Task: estimate the r2SCAN+rVV10 result for a vacuum-separated HfO₂ (011) slab containing 8 cation layers and constructed from the monoclinic structure (space group P21/c) (at -3% biaxial strain, bare) (remark: not checked against measurements).
Answer: mean QTAIM charge of the cations in cation plane 1 from the surface (top and bottom averaged) 2.57 e, mean QTAIM charge of the cations in cation plane 2 from the surface (top and bottom averaged) 2.61 e, mean QTAIM charge of the cations in cation plane 3 from the surface (top and bottom averaged) 2.64 e and mean QTAIM charge of the cations in cation plane 4 from the surface (top and bottom averaged) 2.64 e

Q: What does r2SCAN+rVV10 give for a vacuum-separated Hf₀.₅Zr₀.₅O₂ (010) slab containing 6 cation planes and constructed from the non-centrosymmetric orthorhombic structure (space group Pca2_1) (polar axis c, Hf and Zr in alternate planes, with 2 H2O taken up on each face per 27 Å² cell) (remark: not checked against measurements)?
A: The mean QTAIM charge of the cations in cation plane 1 from the surface (top and bottom averaged) is 2.68 e, the mean QTAIM charge of the cations in cation plane 2 from the surface (top and bottom averaged) is 2.67 e and the mean QTAIM charge of the cations in cation plane 3 from the surface (top and bottom averaged) is 2.67 e.

Task: estimate the r2SCAN+rVV10 result for a vacuum-separated ZrO₂ (101) slab containing 6 cation planes and constructed from the non-centrosymmetric orthorhombic structure (space group Pca2_1) (polar axis c, 1×2 cell, with 1 × (O²⁻ added on the positive face and O²⁻ taken off on the negative face) per 74 Å² cell) (remark: not checked against measurements).
Answer: mean cation Bader charge QB in cation layer 1 from the positively polarised surface 2.59 e, mean cation Bader charge QB in cation layer 2 from the positively polarised surface 2.65 e, mean cation Bader charge QB in cation layer 3 from the positively polarised surface 2.68 e, mean cation Bader charge QB in cation layer 4 from the positively polarised surface 2.68 e, mean cation Bader charge QB in cation layer 5 from the positively polarised surface 2.67 e and mean cation Bader charge QB in cation layer 6 from the positively polarised surface 2.60 e

Task: estimate the r2SCAN+rVV10 result for a free-standing TiO₂(101) thin film (rutile, P42/mnm, 6 cation layers) (2×1 cell, with 2 × (O added as a peroxide) on each face per 50 Å² cell) (remark: not checked against measurements).
Answer: mean QTAIM charge of the cations in cation plane 1 from the surface (top and bottom averaged) 2.29 e, mean QTAIM charge of the cations in cation plane 2 from the surface (top and bottom averaged) 2.35 e and mean QTAIM charge of the cations in cation plane 3 from the surface (top and bottom averaged) 2.37 e

Task: estimate the r2SCAN+rVV10 result for a free-standing (0001) film of 10 cation layers cut from wurtzite (P63mc) AlN (2×2 cell, with 3 × (OH⁻ added on the positive face and H⁺ added on the negative face) per 33 Å² cell) (remark: not checked against measurements).
Answer: mean cation Bader charge QB in cation layer 1 from the positively polarised surface 2.44 e, mean cation Bader charge QB in cation layer 2 from the positively polarised surface 2.42 e, mean cation Bader charge QB in cation layer 3 from the positively polarised surface 2.41 e, mean cation Bader charge QB in cation layer 4 from the positively polarised surface 2.41 e, mean cation Bader charge QB in cation layer 5 from the positively polarised surface 2.41 e and mean cation Bader charge QB in cation layer 6 from the positively polarised surface 2.41 e